Simulation summary

Q: What does LDA give for 1T-HfSe$_{2}$ (P-3m1, No. 164)?
A: The min. optical phonon freq. at Γ (imag. as negative) is 103.5 cm-1.

Q: What does GGA-PBE give for ordered In$_{0.25}$Ga$_{0.25}$Al$_{0.5}$N (P-4m2, No. 115)?
A: The min. optical phonon freq. at Γ (imag. as negative) is 116.9 cm-1, the ε$_{∞}$ (isotropic average) is 5.797 and the polarization-averaged long-wavelength refractive index is 2.408.